Computed values

According to r2SCAN, tetragonal RuCeSiH [P4/nmm, #129] has an electrons per atom (filled shells, Si 3p) of 2.7, a band centre from the Fermi level (filled shells, Si 3p) of -3.02 eV, an electrons per atom (filled shells, H 1s) of 1.1 and a band centre from the Fermi level (filled shells, H 1s) of -4.27 eV.
At the r2SCAN level, monoclinic Ga₂NiSr₂ [C2/m, #12] shows an electrons per atom (filled shells, Ni 3d) of 9.0, a band centre from the Fermi level (filled shells, Ni 3d) of -1.64 eV, an electrons per atom (filled shells, Ga 4s) of 1.5, a band centre from the Fermi level (filled shells, Ga 4s) of -5.98 eV, an electrons per atom (filled shells, Ga 4p) of 2.7 and a band centre from the Fermi level (filled shells, Ga 4p) of -1.73 eV.
According to r2SCAN, rhombohedral Bi₂PtPd₂ [R3̄m, #166] has an electrons per atom (filled shells, Pd 4d) of 9.4, a band centre from the Fermi level (filled shells, Pd 4d) of -2.81 eV, an electrons per atom (filled shells, Pt 5d) of 9.1, a band centre from the Fermi level (filled shells, Pt 5d) of -3.19 eV, an electrons per atom (filled shells, Bi 6s) of 1.8 and a band centre from the Fermi level (filled shells, Bi 6s) of -11.08 eV.
At the r2SCAN level, tetragonal In₁₂ZnMg₃ [P4/mmm, #123] shows an electrons per atom (filled shells, Zn 3d) of 10, a band centre from the Fermi level (filled shells, Zn 3d) of -7.47 eV, an electrons per atom (filled shells, In 5s) of 1.3, a band centre from the Fermi level (filled shells, In 5s) of -4.90 eV, an electrons per atom (filled shells, In 5p) of 2.1 and a band centre from the Fermi level (filled shells, In 5p) of -3.52 eV.
According to r2SCAN, orthorhombic Sn₃GaIn₂ [Cmmm, #65] has an electrons per atom (filled shells, Ga 4p) of 1.8, a band centre from the Fermi level (filled shells, Ga 4p) of -4.20 eV, an electrons per atom (filled shells, Sn 5s) of 1.6, a band centre from the Fermi level (filled shells, Sn 5s) of -6.47 eV, an electrons per atom (filled shells, Sn 5p) of 2.3 and a band centre from the Fermi level (filled shells, Sn 5p) of -3.16 eV.
According to r2SCAN, monoclinic In₃RhSc₆ [P2₁/m, #11] has an electrons per atom (filled shells, In 5p) of 2.6 and a band centre from the Fermi level (filled shells, In 5p) of -2.36 eV.
According to r2SCAN, monoclinic RhRu₂ [Cm, #8] has an electrons per atom (filled shells, Ru 4d) of 7.1, a band centre from the Fermi level (filled shells, Ru 4d) of -3.29 eV, an electrons per atom (filled shells, Rh 4d) of 8.1 and a band centre from the Fermi level (filled shells, Rh 4d) of -3.54 eV.
According to r2SCAN, orthorhombic Co₅Hf₂B₄ [Fmmm, #69] has an electrons per atom (filled shells, Hf 5d) of 2.9, a band centre from the Fermi level (filled shells, Hf 5d) of -3.23 eV, an electrons per atom (filled shells, Co 3d) of 7.8, a band centre from the Fermi level (filled shells, Co 3d) of -2.58 eV, an electrons per atom (filled shells, B 2p) of 2.6 and a band centre from the Fermi level (filled shells, B 2p) of -4.36 eV.
According to r2SCAN, orthorhombic Mg₅Y₆Ge [Cmmm, #65] has an electrons per atom (filled shells, Y 4d) of 2.4, a band centre from the Fermi level (filled shells, Y 4d) of -1.26 eV, an electrons per atom (filled shells, Ge 4s) of 1.5, a band centre from the Fermi level (filled shells, Ge 4s) of -8.52 eV, an electrons per atom (filled shells, Ge 4p) of 3.3 and a band centre from the Fermi level (filled shells, Ge 4p) of -2.33 eV.
According to r2SCAN+U, monoclinic Pd₃CuAg₃O₈ [C2/m, #12] has an electrons per atom (filled shells, Ag 4d) of 9.7, a band centre from the Fermi level (filled shells, Ag 4d) of -3.95 eV, an electrons per atom (filled shells, Cu 3d) of 9.2, a band centre from the Fermi level (filled shells, Cu 3d) of -4.17 eV, an electrons per atom (filled shells, Pd 4d) of 8.0 and a band centre from the Fermi level (filled shells, Pd 4d) of -4.54 eV.
According to r2SCAN, rhombohedral Ga₄Pt₂RhBa [R3̄m, #166] has an electrons per atom (filled shells, Ba 5p) of 5.9, a band centre from the Fermi level (filled shells, Ba 5p) of -13.66 eV, an electrons per atom (filled shells, Rh 4d) of 8.4, a band centre from the Fermi level (filled shells, Rh 4d) of -2.76 eV, an electrons per atom (filled shells, Pt 5d) of 9.0 and a band centre from the Fermi level (filled shells, Pt 5d) of -3.80 eV.
According to r2SCAN, hexagonal Cu₂MgBa [P6₃/mmc, #194] has an electrons per atom (filled shells, Ba 5p) of 6.0, a band centre from the Fermi level (filled shells, Ba 5p) of -14.18 eV, an electrons per atom (filled shells, Cu 3d) of 9.9 and a band centre from the Fermi level (filled shells, Cu 3d) of -3.00 eV.
At the r2SCAN+rVV10 level, Tl4SnSe4 [P21/c] shows an electrons per atom (filled shells, Tl 6s) of 1.8, a band centre from the valence band top (filled shells, Tl 6s) of -4.46 eV, an electrons per atom (filled shells, Tl 6p) of 1.0, an electrons per atom (filled shells, Sn 5s) of 1.2, a band centre from the valence band top (filled shells, Sn 5s) of -7.93 eV and an electrons per atom (filled shells, Sn 5p) of 2.0.
According to r2SCAN, tetragonal Mg₅LaSr₄ [P4/mmm, #123] has an electrons per atom (filled shells, La 5d) of 2.9, a band centre from the Fermi level (filled shells, La 5d) of -1.06 eV, an electrons per atom (filled shells, La 4f) of 0.1 and a band centre from the Fermi level (filled shells, La 4f) of -0.52 eV.
According to r2SCAN, tetragonal Ir₂MnMg [P4/mmm, #123] has an electrons per atom (filled shells, Mn 3d) of 5.5, a band centre from the Fermi level (filled shells, Mn 3d) of -2.87 eV, an electrons per atom (filled shells, Ir 5d) of 8.3 and a band centre from the Fermi level (filled shells, Ir 5d) of -2.81 eV.
According to r2SCAN, orthorhombic Al₄AuPdSr₂ [Amm2, #38] has an electrons per atom (filled shells, Pd 4d) of 9.4, a band centre from the Fermi level (filled shells, Pd 4d) of -3.93 eV, an electrons per atom (filled shells, Au 5d) of 9.6, a band centre from the Fermi level (filled shells, Au 5d) of -5.83 eV, an electrons per atom (filled shells, Al 3p) of 2.5 and a band centre from the Fermi level (filled shells, Al 3p) of -2.69 eV.